r²SCAN+rVV10 gives 2H-WSe2 (P63/mmc) substitutionally doped with phosphorus to 6.7×10²⁰ cm⁻³ (2.08% of the selenium sites) (charge-neutral periodic doped supercell of the layered bulk, at the pristine r2SCAN+rVV10 lattice parameters) (remark: not checked against measurements; rough, as the carriers share unlike valleys) a mean linear lattice strain if the cell were freed of -0.179 %, a lattice strain along c if the cell were freed of -0.732 %, a lattice strain perpendicular to c if the cell were freed of 0.097 %, a linear lattice strain per dopant density of -2.67 Å³ and a calculated change in the band gap from the dopants' lattice strain alone of -0.036 eV.